First-principles data

r2SCAN meta-GGA gives Rh₃PtGa (C2/c, #15) a 4d orbital population per Rh atom (occupied states) of 8.2, a normalized first moment of the occupied Rh 4d projected density of states about E_F of -2.77 eV, a 5d orbital population per Pt atom (occupied states) of 8.8, a normalized first moment of the occupied Pt 5d projected density of states about E_F of -3.97 eV, a 4s orbital population per Ga atom (occupied states) of 1.1 and a normalized first moment of the occupied Ga 4s projected density of states about E_F of -7.51 eV.

r2SCAN meta-GGA predicts that La₂Ir₄SbAs₃ (P-4m2, #115) has a 5s orbital population per Sb atom (occupied states) of 1.5, a normalized first moment of the occupied Sb 5s projected density of states about E_F of -10.45 eV, a 5p orbital population per Sb atom (occupied states) of 3.1, a normalized first moment of the occupied Sb 5p projected density of states about E_F of -4.60 eV, a 4s orbital population per As atom (occupied states) of 1.6 and a normalized first moment of the occupied As 4s projected density of states about E_F of -12.19 eV.